Mg2AlC (space group P-3m1) was studied in r2SCAN+rVV10, where its highest plasma frequency of any direction equals 5.47 eV and its difference between the highest and the lowest plasma frequency equals 2.50 eV. Within r2SCAN+D4, Sb3AsO2S4 (space group P1) is found to have a volume of 21.9 Å³/atom. LaYB4C4 (space group P4/m) was studied in PBEsol, quasi-harmonic to first order, where its mean linear thermal expansion at 300 K by PBEsol equals 5.8 10⁻⁶/K, its mean linear thermal expansion from 300 to 1000 K by PBEsol equals 7.2 10⁻⁶/K, its mean Grüneisen parameter at 300 K by PBEsol equals 1.18 and its thermal pressure coefficient at 300 K by PBEsol equals 2.66 MPa/K. CdSnI4 (space group R-3m) was studied in HSE06, where its calculated band gap equals 2.24 eV. Within r2SCAN+rVV10, ZnBeGe2N4 (space group Pc) is found to have an energy of formation of -0.59 eV/atom. Within r2SCAN, Mg5HgGa3Al (space group P4mm) is found to have a calculated band gap of 0.00 eV. Within r2SCAN+rVV10, Cd2Sb3I (space group C2/c) (remark: without LO-TO splitting) is found to have a top optical phonon of 188 cm-1. Within PET-OMat, anharmonic (SCPH), on a structure that the potential relaxed and DFT didn't, TlHgAuTe2 (space group Pnma) (temperature: 600) is found to have a lowest static frequency in the superlattice at 600 K by SCPH in a learned potential of -16 cm⁻¹, a static frequency of the softest mode that doubles the cell at 600 K by SCPH in a learned potential of -10 cm⁻¹, a static frequency of the lowest optical mode at Γ at 600 K by SCPH in a learned potential of -11 cm⁻¹, a static frequency of the lowest optical mode at Γ, if it's polar, at 600 K by SCPH in a learned potential of -11 cm⁻¹, an anharmonicity σ, with zero-point motion, at 600 K by SCPH in a learned potential of 0.65 and a volume at 600 K by SCPH in a learned potential of 33.68 Å³ per atom.